Simulation summary

| Formula | Space group | Case | Functional | Result |
|---|---|---|---|---|
| Fe3Pd13 | P4/mmm | - | r²SCAN | computed band gap Eg 0.00 eV |
| ordered Mg0.75Hg0.25S | P-43m | - | DD-r2SCANH with spin-orbit coupling | computed band gap Eg 3.66 eV |
| half-Heusler TiPtGe | F-43m | - | r²SCAN | mean atomic volume 17.5 Å3/atom |
| rock salt scandium nitride | - | element: N | r2SCAN, initial state alone | mean initial-state N 1s core-level binding energy 394.63 eV; largest initial-state N 1s core-level shift between any two sites 0.00 eV |